DFT results

We ran PBEsol ΔSCF on r2SCAN geometries on a defect pair of a hafnium dopant on an indium site and a magnesium dopant on an indium site in bixbyite diindium trioxide (charge 0, on the In site with 6 O at 2.13 to 2.23 Å and the In site with 6 O at 2.18 Å, atom: Mg with 6 O at 2.11 to 2.25 Å, part of the defect) (remark: such values missed their lab check, which had only other elements; the frozen core may make Mg's shifts 10 to 20% too large) and found that its Mg 2p XPS chemical shift vs. Mg on the In site (q = -1) is 0.51 eV.